DFT results

| Crystal | Space group | Functional | Result |
|---|---|---|---|
| RbAgCrO4 | P31c | r²SCAN shifted to the HSE06 gap | refractive index n (λ → ∞) 1.97; electronic contribution to the dielectric constant 3.90; real refractive index (589 nm) 2.08; birefringence Δn at long wavelengths 0.039; Δn(589 nm) 0.069; reciprocal dispersive power 12 |
| rhombohedral La3Y2 | R-3m, rhombohedral | r²SCAN | net spin moment 0.15 μB per atom |
| tetragonal LaFeCoGe2 | I-4m2, tetragonal | r²SCAN | La 5d contribution to N(EF) in states per eV per La atom 0.39; La 4f contribution to N(EF) in states per eV per La atom 0.051; Fe 3d contribution to N(EF) in states per eV per Fe atom 1.02; Co 3d contribution to N(EF) in states per eV per Co atom 0.65; Ge 4s contribution to N(EF) in states per eV per Ge atom 0.022; Ge 4p contribution to N(EF) in states per eV per Ge atom 0.13 |
| hexagonal La5AgSn3 | P63/mcm, hexagonal | r²SCAN | bulk modulus B0 53 GPa |
| monoclinic Ca2ZnOsO6 | P21/c, monoclinic | r²SCAN | formation energy from the elements -2.16 eV/atom |
| Zr2Ir3Ga | P63/mmc | r²SCAN | reflectivity (450 nm) 52 %; reflectivity (550 nm) 55 %; reflectivity (633 nm) 58 %; reflectivity (650 nm) 59 % |
| tetragonal Ca2Mg | I4/mmm, tetragonal | r²SCAN | interband contribution to ε2 at 0.5 eV 38; interband contribution to ε2 at 0.75 eV 25; interband contribution to ε2 at 1 eV 21; interband contribution to ε2 at 1.25 eV 12; interband contribution to ε2 at 1.5 eV 7.1; interband contribution to ε2 at 2 eV 3.9 |
| Y2CoPt4Ga3 | P-4m2 | r²SCAN | Y 4d contribution to N(EF) in states per eV per Y atom 0.57; Co 3d contribution to N(EF) in states per eV per Co atom 0.84; Pt 5d contribution to N(EF) in states per eV per Pt atom 0.21; Ga 4s contribution to N(EF) in states per eV per Ga atom 0.037; Ga 4p contribution to N(EF) in states per eV per Ga atom 0.38 |